DFT results

crystal; space group; theory; result
Ca2Cu3GaAl4; P-4m2; r²SCAN; "colour CIELAB (L*) 81; colour CIELAB (a*) -1; colour CIELAB (b*) 7; colour CIELAB (C*) 7"
Bi14Mo5O36; C2; r²SCAN; electron effective mass 7.70 electron masses